Task: estimate the r2SCAN+rVV10 result for a top Al atom (originally bonded to 3 O and 3 F) carrying 1 dmae (the surface has 1 F fewer; dmae = 2-dimethylaminoethoxide) on fluorinated α-Al2O3(0001), with 15.3 F per nm² (1.37 nm² cell).
Answer: atomic charge of Al from Bader analysis 2.62 e, total Bader charge on the ligands -0.81 e, displacement of the Al atom toward the vacuum 0.07 angstrom, shortest bond length between the Al atom and the surface 1.76 angstrom and remaining surface coordination of the Al atom, ligands excluded 5